- amorphous Ta3N5, one Ar atom, at one cell's bottleneck, in a ring of 5 Ta and 5 N atoms, centred 1.78 Å from the nearest atom of the undisturbed glass, closest contact Ar to N 2.44 Å: PBE0-D3(BJ) on r²SCAN+rVV10 geometries (remark: not checked against measurements; a learned potential made the glass; bonds of the glass change; a lower path may be missing; counted from a lower form of the glass) energy barrier for diffusion along the easiest path through the glass (highest point minus lowest-energy site) 4.12 eV